Q: What does LDA give for TlKF2 in R-3m?
A: The conduction-band effective mass is 0.49 mₑ.